Calculations on the point defect Co_Si in 4H-carborundum (4H polytype, charge 0, spin 1/2, on the hexagonal site of Si, about Cs symmetry, nucleus: Co with 4 C at 1.92 to 1.96 Å, part of the defect and with the most spin) with DD-PBE0 on HSE06 geometries (remark: not checked against measurements; may be spin-contaminated) yield a ⁵⁹Co nuclear quadrupole coupling constant of -104 MHz.